interstitial-type N defect near the boundary of a SiO2 layer on Si3N4, 3.1 Å into the amorphous Si3N4 from interface 1, bonded to 1 N + 2 Si at charge +1, bonded to 3 Si at charge -3
functional: DFT-r2SCAN
remark: one site in one model; the same calculation in HSE06 missed its lab check
E_t − E_v (-1/-3), a-Si3N4: 2.50 eV